1. MgSc2Ga2 (P4/mbm), (100) surface, 7.2 Å film: r2SCAN+rVV10 work function φ 3.74 eV
2. Al1 As3 In2 (Imm2), (010) facet, 6.3 Å film: PET-MAD-S 1.6 (machine-learned potential) surface energy σ 0.67 J/m²
3. Al1 In3 Sn4 Sr4 (P3m1): DFT (PBEsol) ΔH<sub>f</sub> -0.53 eV/atom
4. Co2 Cu2 Ni1 (Immm): r2SCAN meta-GGA net spin moment 0.78 Bohr magnetons per atom
5. 2H-molybdenum ditelluride (P6<sub>3</sub>/mmc), two-dimensional structure, 2 layers: HSE06@PBE computed VBM–CBM gap 1.40 eV; vs lab value: MoTe2 (P63/mmc): optical gap 1.1 eV (monolayer, direct)
6. Nb1 S4 Sb1 (P-6m2), Ge<sub>Sb</sub>, 25% Ge: rVV10 mean density of states in a window of roughly ±0.4 eV centred on E<sub>F</sub> 0.588 states/eV per atom
7. Hf3 O8 W1 (P-4m2): DFT (PBE) mean density of states in a window of roughly ±0.4 eV centred on E<sub>F</sub> 0.320 states/eV per atom
8. Ga2NAs (P3m1), neutral N vacancy, 36-atom cell: r2SCAN meta-GGA average nearest-neighbor outward relaxation at the defect site -0.253 angstrom, maximum atomic displacement in the host lattice 1.675 angstrom
9. Bi1 Sb3 Se3 Te3 (Pm), two-dimensional structure, 2 layers: PBE+D3(BJ) (remark: doubtful) ionization potential (IP) 4.71 eV
10. As1 Ga2 P1 (R3m), As<sub>i</sub><sup>0</sup>, 32-atom cell: WC (remark: doubtful) total spin magnetic moment of the cell 0.000 Bohr magnetons, largest atomic spin magnetic moment 0.000 Bohr magnetons
11. schiavinatoite (BNbO<sub>4</sub>), (110) facet, 8.7 Å film: WC surface energy σ 1.57 J/m²
12. VSi2, (0001) film, about 8 Å thick, with Ta for the outermost V: DFT (PBEsol) work function φ 3.93 eV
13. Au1 Ga1 Te2 (P3m1), (11-20) facet, 6.6 Å film: DFT-LDA ionization potential (IP) 5.29 eV
14. α-titanium(III) chloride (R-3): PBE+D3(BJ) a 5.955 angstrom, c lattice constant 17.61 angstrom, volumetric mass density 2.841 g/cm^3, average nearest-neighbor distance ⟨d<sub>NN</sub>⟩ 2.411 angstrom, mean interlayer distance 5.870 angstrom; vs lab value: a = 6.13, c = 17.54 Å (DO5), density 2.66 g/cm³ (α, 293 K, pycnometry)
15. Ge3 Si1 (R3m), (11-20) facet, 11.8 Å film, hydrogen-capped: r2SCAN meta-GGA ionization potential (IP) 4.51 eV
16. Ge2 S3 Sn2 Te3 (P2<sub>1</sub>): rVV10 ΔH<sub>f</sub> -0.29 eV/atom